Q: What does r2SCAN+U give for Fe3CrV4O16 [C2, monoclinic]?
A: The interstitial lithium storage capacity is 77 mAh/g.

Q: What does derived from the filling of voids (a learned potential's choice of filling) give for NiTi(PO4)2 [P21/m] (element: Li)?
A: The interstitial lithium storage capacity is 45 mAh/g.